Simulation summary

BiSc3(BO3)4 (C2/c) by r2SCAN -> self-trapped electron level depth 2.66 eV, self-trapping energy EST for electrons 1.18 eV, EST (electron localised on a metal or metalloid) 1.18 eV
ThSn2S4 (P2/c) by HSE06+D3 -> magnetic moment per atom 0.00 μB/atom